PBEsol gives MoSiC2 (P3m1) a volume of 11.5 Å³ per atom.
PET-OMat-S (machine-learned potential) predicts that BAl4As3Sb2 (R3m) has an elastic constant C44 of 28.52 GPa.
r²SCAN+D3(BJ) gives AuBr (P42/ncm) (ε_biax = +2.4% in the (001) plane, all other strains zero) a calculated band gap of 1.99 eV.
r²SCAN gives CsLiZnF4 (P4/mmm) (P = 8 GPa) a change in volume of -13.56 %.
PBE predicts that NbN (I41md) (-0.75% biaxial strain parallel to (001)) has an energy relative to the unstrained cell of 3.149 meV/atom and a mean in-plane stress, positive in tension of -5.932 GPa.
PBEsol predicts that TiSiO4 (P63) (at the lattice parameters of GeSiO4) has a mean distance to the nearest neighbour of 1.641 Å.
r²SCAN0 predicts that W4Se5Te3 (Cm) (+1.6% biaxial strain parallel to (100)) has a calculated smallest direct gap of 1.735 eV.
PBEsol gives Sn2GeSi3N8 (Pm) an electron effective mass of 0.32 electron masses.
PBEsol gives LiCaN (Pnma) (+2% biaxial strain parallel to (001)) a static dielectric constant of 13.4.
LDA predicts that InGaTe3 (Cm) has a mean distance from the Te site to its first shell of neighbours of 2.820 Å.
PBEsol predicts that Ga2PSb (P-4m2) has a lattice constant a of 4.076 Å, a lattice constant c of 5.792 Å, a density of 5.043 g/cm³, a mean distance to the nearest neighbour of 2.458 Å, a shortest distance from Sb to its first shell of neighbours of 2.593 Å and a longest distance from Sb to its first shell of neighbours of 2.593 Å.
TPSS gives Al3B3N4Sb2 (P3m1) a density of states within about 0.4 eV of the Fermi level of 0.151 states/eV per atom.